Simulation summary

Compound; Space group; Method; Remark; Energy of mixing from Ba2BO3Br and Ba2BO3Cl in the P-3m1 structure [meV/atom]
trigonal Ba₄B₂O₆BrCl; No. 156; LAK; doubtful: it includes the strain energy of another functional's geometry; 2.206